Simulation summary

Task: estimate the r2SCAN meta-GGA result for B₂Fe₂Y [I4/mmm] (remark: the magnetic order is undecided).
Answer: total magnetic moment per atom 0.6 μ_B/atom

Task: estimate the r2SCAN meta-GGA result for TiAl [Cmcm].
Answer: total magnetic moment per atom 0.0 μ_B/atom

Q: What does r2SCAN meta-GGA give for ZrBe13 [Fm-3c]?
A: The total magnetic moment per atom is 0.0 μ_B/atom.

Q: What does r2SCAN+D4 give for Cu3I2Cl [Imm2]?
A: The total magnetic moment per atom is 0.0 μ_B/atom.

Q: What does HSE06 hybrid DFT give for rocksalt CoO [Fm3̄m]?
A: The total magnetic moment per atom is 0.0 μ_B/atom.

Task: estimate the r2SCAN+rVV10 result for rock-salt ScAs [Fm-3m].
Answer: total magnetic moment per atom 0.0 μ_B/atom

Task: estimate the r2SCAN meta-GGA result for BeLaNi₄ [P6̄m2].
Answer: total magnetic moment per atom 0.0 μ_B/atom

Task: estimate the r2SCAN meta-GGA result for barite-type BeF₄Sr.
Answer: total magnetic moment per atom 0.0 μ_B/atom

Q: What does r2SCAN+rVV10 give for Ag₃BH₄K₂ [R3]?
A: The total magnetic moment per atom is 0.0 μ_B/atom.

Q: What does r2SCAN meta-GGA give for GeLiNiRu [P4₂/mmc]?
A: The total magnetic moment per atom is 0.0 μ_B/atom.

Q: What does r2SCAN+rVV10 give for Ba₃NaSbSn [Pmn2₁]?
A: The total magnetic moment per atom is 0.0 μ_B/atom.

Task: estimate the r2SCAN meta-GGA result for BiNiZr [F4̄3m].
Answer: total magnetic moment per atom 0.0 μ_B/atom

Task: estimate the r2SCAN meta-GGA result for CrS [C2/c].
Answer: total magnetic moment per atom 0.0 μ_B/atom

Task: estimate the r2SCAN meta-GGA result for Re2Ga [P63/mmc].
Answer: total magnetic moment per atom 0.0 μ_B/atom

Q: What does r2SCAN+rVV10 give for GaRbTe₂ [I4/mcm]?
A: The total magnetic moment per atom is 0.0 μ_B/atom.

Q: What does r2SCAN meta-GGA give for GaO₇SbY₂ [Imma]?
A: The total magnetic moment per atom is 0.0 μ_B/atom.